First-principles data

[HSE06] lead pyrotantalate (Pb₂Ta₂O₇) (space group Cmc2₁, #36): high-frequency dielectric constant ε∞ = 4.96, lowest Γ-point optical vibrational wavenumber = 38 1/cm, frequency of the highest optical mode at the Γ point (LO–TO splitting included) = 874 1/cm
[HSE06] BeZn2P2 (space group I-42d): formation enthalpy = -0.23 eV/atom